Computed values

r2SCAN meta-GGA gives a (1 0 0)-oriented surface of CuClI [P-1, No. 2] (8.1 Å film) a surface energy γ of 0.3 J m-2. r2SCAN+rVV10 predicts that a substitutional lutetium impurity at the antimony site (site 1 of 2) in GeSb2Te4 [R3m] (1 out of 8) has a unit cell dimension a of 4.221 angstrom, a length of lattice vector c of 43.08 angstrom, a mean dopant-site bond length (CN = 6) of 3.014 angstrom and an atomic volume change ΔΩ/Ω_0 of 0.386 %. HSE06 hybrid DFT predicts that the (110) surface of Zr4FeCu3 [P4/mmm] (6.8 Å film) (remark: doubtful: it includes the strain energy of another functional's geometry) has a surface energy γ of 1.7 J m-2. r2SCAN+rVV10 predicts that a (1 1 0)-oriented surface of SrFeN2 [P21/c, No. 14] (8.8 Å film) (remark: doubtful: it includes the strain energy of another functional's geometry) has a surface energy γ of 1.1 J m-2. HISS predicts that a (11-20)-oriented surface of CsScS2 [P63/mmc, No. 194] (5.7 Å film) has a calculated band-gap energy of 3.1 eV. N12 predicts that Cd6Se5Te [P31m] has a harmonic average of the effective mass of holes over crystal directions of 0.180 mₑ. DFT-LDA predicts that Hf2TiRu4Al [Pmmm, No. 47] has a volume of 15 Å³ per atom. GGA-PBEsol predicts that a Zr substitutional on La (ZrLa) in MgLaIr2Ge2 [P-3m1, No. 164] (1 in 6) (remark: doubtful) has a substitution energy of 2.9 eV. r2SCAN+SOC predicts that a Se substitutional on As (SeAs) in Al4N2PAs [P3m1, No. 156] (1 in 4) has a substitution energy of 0.0 eV. r2SCAN meta-GGA predicts that a Fe substitutional on In (FeIn) in wurtzite InN [P63mc, No. 186] (1 in 18) has a unit cell dimension a of 3.532 angstrom, a length of lattice vector c of 5.701 angstrom, a mean dopant-site bond length (CN = 4) of 1.999 angstrom and an atomic volume change ΔΩ/Ω_0 of -1.506 %. BEEF-vdW gives a (11-20)-oriented surface of YScSe2 [R3m, No. 160] (3.8 Å film) (remark: doubtful: it includes the strain energy of another functional's geometry) a surface energy γ of 0.8 J m-2. DFT-LDA predicts that a S substitutional on Se (SSe) in In3Se2 [R-3m, No. 166] (1 in 14) has a N(E) within ~0.4 eV of E_F of 0.271 states/eV per atom.